wurtzite ZnO [P6₃mc], Pt_Zn defect, charge +2, spin 1, about C3v symmetry, nucleus: Pt with 5 O at 2.00 to 2.03 Å, part of the defect and with the most spin
functional: HSE06 hybrid DFT
remark: transition-metal guests' couplings missed their lab check; the ground state is unsure; the orbital term is left out, and may be large
¹⁹⁵Pt dipolar hyperfine constant A_dip (A∥ = A_iso + 2A_dip): -277 MHz

bare amorphous InGaZnO₄ substrate, surface O atom (bonded to H, Ga and In; level with the adsorbate-free surface's top heavy atom) beside reacted HCOOH (split into CHO2 (on In and Zn) and H (on O)), coverage 0.86 per nm²
functional: PBEsol ΔSCF on r2SCAN+rVV10 geometries
remark: its lab check passed, but had no case like this; one small patch, and a learned potential made the glass; other products may be lower
oxygen 1s ionisation energy referred to the adsorbate-free surface's vacuum level after calibration against a single measured line: 538.59 eV
O 1s CLS relative to the substrate component: 2.51 eV